DFT results

r²SCAN gives beta-Ag2Se a max. Γ phonon freq. (computed cell) of 174.4 cm-1.
PET-OMat-S (machine-learned potential) predicts that La4AuAl (No. 123) (remark: doubtful: it relaxed to a cell whose proportions differ from the given one's by over 8%) has a max. Γ phonon freq. (computed cell) of 207.4 cm-1.
LDA predicts that TePI (No. 156) has a max. Γ phonon freq. (computed cell) of 317.6 cm-1.
r²SCAN predicts that CaZnMo2O8 (I-4) has a max. Γ phonon freq. (computed cell) of 880.4 cm-1.